Within ωB97M-V//PBE0-D3(BJ), the gas-phase reaction TeEt2 → TeHEt + C2H4 (remark: not checked against measurements; spin-contaminated) is found to have an activation enthalpy at 298 K (one step) of 255.0 kJ/mol, a Gibbs energy of activation at 298 K and 1 bar (one step) of 252 kJ/mol, a Gibbs energy of activation at 500 K and 1 bar (one step) of 250 kJ/mol and a Gibbs energy of activation at 700 K and 1 bar (one step) of 248 kJ/mol. the gas-phase reaction Rh(hfac)3 + H2 → RhH(hfac)2 + Hhfac (hfac: hexafluoroacetylacetonato) was studied in PBE0-D3(BJ) (remark: not checked against measurements; oxidative addition wasn't searched), where its activation enthalpy at 298 K (one step, from separated reactants) equals 153.8 kJ/mol and its activation entropy at 298 K and 1 bar (one step, from separated reactants) equals -87 J/(mol K). the gas-phase reaction SiI3N(CH3)2 → CH3NCH2 + SiHI3 was studied in RPBE//PBE0-D3(BJ) (remark: the same calculation in ωB97M-V missed its lab check on main-group barriers), where its activation enthalpy at 298 K (one step) equals 260.5 kJ/mol. Within ωB97M(2)//PBE0-D3(BJ), the gas-phase reaction NCCHO → HCN + CO (remark: the same calculation in ωB97M-V missed its lab check on main-group barriers) is found to have an activation enthalpy at 298 K (one step) of 270.1 kJ/mol. the gas-phase oxidative addition of NH₃ to Co(CH₂CHCH₂)(CO)₂ to form CoH(CH₂CHCH₂)(NH₂)(CO)₂ was studied in PW6B95-D3(BJ)//ωB97X-D3(BJ) (remark: the same calculation in ωB97M-V missed its lab check on activation energies), where its activation enthalpy at 298 K (from separated reactants, singlet path) equals 155.8 kJ/mol. Within ωB97M-V//PBE0-D3(BJ), the gas-phase reaction WO2Br2 + H2 → WO2HBr + HBr (remark: not checked against measurements) is found to have an activation enthalpy at 298 K (one step, from separated reactants) of 147.8 kJ/mol, a Gibbs energy of activation at 298 K and 1 bar (one step, from separated reactants) of 180 kJ/mol, a Gibbs energy of activation at 500 K and 1 bar (one step, from separated reactants) of 203 kJ/mol and a Gibbs energy of activation at 700 K and 1 bar (one step, from separated reactants) of 227 kJ/mol. Within PBE0-D3(BJ)//ωB97M-V, the gas-phase reaction V(OtBu)4 → V(OH)(OtBu)3 + Me2C=CH2 (remark: not checked against measurements) is found to have an activation enthalpy at 298 K (one step) of 227.7 kJ/mol. the gas-phase reaction Co(MeCp)(chd) + NH3 → Co(NH2)(chd) + MeCpH (chd: 1,3-cyclohexadiene) was studied in PBE0-D3(BJ) (remark: not checked against measurements; the products need a change of spin; the barrier from the reactants' complex may be much higher), where its activation enthalpy at 298 K (one step, from separated reactants) equals 174.9 kJ/mol and its activation entropy at 298 K and 1 bar (one step, from separated reactants) equals -132 J/(mol K). the gas-phase reaction Hf(N(CH3)2)3Cp + SiH3OH → Hf(N(CH3)2)3(OSiH3) + CpH (second reactant: a molecular model of a lone silanol, in its smallest model; surface modeled: silica) was studied in r2SCAN-D4//ωB97X-D3(BJ) (remark: not checked against measurements), where its activation enthalpy at 298 K (from separated reactants, singlet path) equals 25.8 kJ/mol. Within ωB97M(2)//PBE0-D3(BJ), the gas-phase reaction ZnH(CF3) → Zn + CHF3 (remark: not checked against measurements; the program warned about an electronic state) is found to have an activation enthalpy at 298 K (one step) of 329.0 kJ/mol. Within CCSD(T)//ωB97X-D3(BJ), the gas-phase oxidative addition RhCl(PF3)2 + HCl → RhHCl2(PF3)2 (remark: the same calculation in ωB97M-V missed its lab check on activation energies; its basis overbinds saddles with such heavy atoms, so the barrier is probably too low) is found to have an activation enthalpy at 298 K (from separated reactants, singlet path) of -12.4 kJ/mol. Within ωB97M-V//ωB97X-D3(BJ), the metathesis reaction SnCl₄ + BH₃ → SnHCl₃ + BH₂Cl in the gas phase (remark: not checked against measurements) is found to have an activation enthalpy at 298 K (from separated reactants, singlet path) of 2.2 kJ/mol. Within PW6B95-D3(BJ)//ωB97X-D3(BJ), the gas-phase protolysis TaF5 + N2H4 → Ta(NH2NH)F4 + HF (remark: the same calculation in ωB97M-V missed its lab check on activation energies; the saddle lies below the separated products) is found to have an activation enthalpy at 298 K (from separated reactants, singlet path) of 12.5 kJ/mol. Within r2SCAN-D4//PBE0-D3(BJ), the gas-phase reaction SiBr2I2 → SiBr2 + I2 (remark: the same calculation in ωB97M-V missed its lab check on main-group barriers; the saddle lies below the separated products) is found to have an activation enthalpy at 298 K (one step) of 271.8 kJ/mol. the gas-phase abstraction Rh(C2H4)2(acac) + H → Rh(CH3C(O)CHC(CH2)O)(C2H4)2 + H2 (acac: acetylacetonate) was studied in PW6B95-D3(BJ)//ωB97X-D3(BJ) (remark: the same calculation in ωB97M-V missed its lab check on activation energies), where its activation enthalpy at 298 K (from separated reactants, doublet path) equals 18.8 kJ/mol. Within PBE0-D3(BJ), the gas-phase reaction SnMe4 + H2O → SnMe3(OH) + CH4 (remark: not checked against measurements; the barrier from the reactants' complex may be much higher) is found to have an activation enthalpy at 298 K (one step, from separated reactants) of 132.5 kJ/mol and an activation entropy at 298 K and 1 bar (one step, from separated reactants) of -133 J/(mol K). Within r2SCAN-D4//ωB97X-D3(BJ), the gas-phase reaction C6H5NH2 + Si(CH3)(OSiH3)3 → CH4 + Si(OSiH3)3(NHC6H5) (second reactant: a molecular model of a methyl; surface modeled: a low-k organosilicate) (remark: not checked against measurements) is found to have an activation enthalpy at 298 K (from separated reactants, singlet path) of 191.0 kJ/mol. Within PW6B95-D3(BJ)//ωB97X-D3(BJ) (ωB97X-V for some structures), the gas-phase silylation MoCl5 + SiH4 → Mo(SiH3)Cl4 + HCl (remark: not checked against measurements) is found to have an activation enthalpy at 298 K (from separated reactants, doublet path) of 74.7 kJ/mol. Within PBE0-D3(BJ)//ωB97X-D3(BJ), the gas-phase abstraction Ru(chd)(CO)3 + OH → Ru(cyclo[CH2CHCHCHCHCH])(CO)3 + H2O (chd: 1,3-cyclohexadiene) (remark: the same calculation in ωB97M-V missed its lab check on activation energies) is found to have an activation enthalpy at 298 K (from separated reactants, doublet path) of -21.7 kJ/mol. Within PBE0-D3(BJ), the gas-phase reaction Ga(nPr)Cl2 → GaHCl2 + propene (remark: the same calculation in ωB97M-V missed its lab check) is found to have an activation enthalpy at 298 K (one step) of 173.5 kJ/mol and an activation entropy at 298 K and 1 bar (one step) of -16 J/(mol K). Within PW6B95-D3(BJ)//ωB97X-D3(BJ), the gas-phase silylation SiH(CH3)3 + SiH4 → CH3Si(CH3)2SiH3 + H2 (remark: not checked against measurements) is found to have an activation enthalpy at 298 K (from separated reactants, singlet path) of 287.2 kJ/mol. Within optB88-vdW//PBE0-D3(BJ), the gas-phase reaction Al(iPr-amd)Cl2 → AlHCl2 + CH3CH(CH3)NC(CH3)NC(CH3)CH3 (iPr-amd: N,N'-diisopropylacetamidinate) (remark: the same calculation in ωB97M-V missed its lab check on main-group barriers; the saddle lies below the separated products; a bond opens before this saddle, over an unknown barrier) is found to have an activation enthalpy at 298 K (one step) of 159.1 kJ/mol. Within ωB97M-V//ωB97X-D3(BJ), the gas-phase reaction HfCpCl3 + SiH(NH2)3 → HfHCl3 + Si(NH2)3(cyclo[CHCHCHCHCH]) (second reactant: a molecular model of a hydride on nitride; surface modeled: silicon nitride) (remark: not checked against measurements; the saddle lies below the separated products; another of the model's groups binds in the highest saddle, which may lie too low) is found to have an activation enthalpy at 298 K (from separated reactants, singlet path) of 130.1 kJ/mol. the gas-phase reaction Hf(CH3CH(CH3)O)4 + SiH3OH → Hf(CH3CH(CH3)O)3(OSiH3) + CH3CH(CH3)OH (second reactant: a molecular model of a lone silanol, in its smallest model; surface modeled: silica) was studied in ωB97M-V//ωB97X-D3(BJ) (remark: not checked against measurements; the saddle lies below the separated products), where its activation enthalpy at 298 K (from separated reactants, singlet path) equals -44.1 kJ/mol.